First-principles data

Ca3B2N4 (I213, no. 199)
functional: HSE06
calculated least direct gap: 3.38 eV
density: 2.07 g/cm³
energy above competing phases: 125 meV/atom
measured: Ca3B2N4 (β, cubic, Im-3m): density 2.511 g/cm³ (calculated from X-ray cell)

W6Zn20ON24Te (P3, no. 143)
functional: r2SCAN
bulk modulus: 152 GPa

NiBaLi2K2As2S2 (Pmma, no. 51), neutral sulfur vacancy defect (Vac_S)
functional: r2SCAN
change of the net moment by a vacancy: 0.00 μB

Cu2Mg3(100) (P4132, no. 213)
functional: r2SCAN
work function: 3.71 eV

Mg15AlTe8Se8 (Cm)
functional: HSEsol
calculated band gap: 2.21 eV

Ti6Sr2O13 (C2/m, no. 12)
functional: r2SCAN+U
largest atomic moment: 0.47 μB
magnetisation: 0.00 T
lead of parallel spins over the best other order: -59 meV per magnetic atom

Hf2Al3La2NaO12(110) (I41/acd, no. 142)
functional: r2SCAN
surface energy: 1.40 J/m²

W3Co2SiC (Fd-3m), (111) surface, slab: large
functional: learned potential, on a structure that it relaxed and DFT didn't
adsorption energy of N by a learned potential, on a structure that it relaxed and DFT didn't: -1.93 eV
adsorption energy of O by a learned potential, on a structure that it relaxed and DFT didn't: -1.71 eV
adsorption energy of N less that of O by a learned potential, on a structure that it relaxed and DFT didn't: -0.22 eV

KLiAgSbS4 (P31)
functional: r2SCAN+rVV10
volume: 24.9 Å³ per atom

GeSi9 (I-4)
functional: the study of doping limits (r2SCAN, against HSE06's band edges)
p-type doping limit above the valence-band top: -1.41 eV
n-type doping limit below the conduction-band bottom: -1.32 eV

BeKAs (P4/nmm, no. 129)
functional: HSE06+D3
volume: 19.4 Å³ per atom

Cu3PSe3S (Cm, no. 8)
functional: HSEsol
calculated band gap: 1.40 eV

Ca4Al6O13 (I-43m), (100) surface
functional: r2SCAN
surface energy: 1.68 J/m²

Cr2MnC2 (Pnma)
functional: r2SCAN
shear modulus: 150 GPa
Young's modulus: 368 GPa

TaHf5C6 (C2/m, no. 12)
functional: r2SCAN
shear modulus: 211 GPa
Young's modulus: 498 GPa

Ga4Cu18Pt4Ir2Ni4C (P2/m, no. 10), no spin
functional: r2SCAN+rVV10
density: 11.80 g/cm³
cohesive energy: 4.75 eV/atom
states at Fermi level: 0.351 per eV per atom